We ran DFT (r2SCAN) on amorphous Si<sub>28.5</sub>Ba<sub>13.2</sub>B<sub>2.2</sub>O<sub>21.3</sub>N<sub>34.8</sub> (remark: a learned potential made the glass) and found that its static dielectric constant ε<sub>0</sub> is 10.5.
When amorphous Sn72Si17W11 oxide is calculated with r²SCAN with HSE06's shift (remark: a learned potential made the glass), the calculated Tauc gap energy E<sub>T</sub> is 3.17 eV and the n (λ = 633 nm) is 1.964.